Simulation summary

crystal & space group & theory & volume [Å³ per atom] \\
\hline
rhombohedral Ga$_2$RuSc$_4$Zn & R-3m & GGA-PBEsol & 17.4 \\
epsilon1-Cu$_3$Ge & Pmmn & GGA-PBEsol & 12.3 \\
Al2BAs3 & Imm2 & GGA-PBEsol & 19.5 \\
trigonal CaO$_6$PdTe & P312 & HSE & 12.9 \\
rhombohedral BaMgPdSr & R3m & r²SCAN & 38.7 \\
tetragonal CHfN$_2$Nb$_2$ & I4mm & GGA-PBEsol & 11.1 \\
CdMg2S3 & Cm & GGA-PBEsol & 23.3 \\
orthorhombic N$_2$SrZr & Imma & r²SCAN & 14.6 \\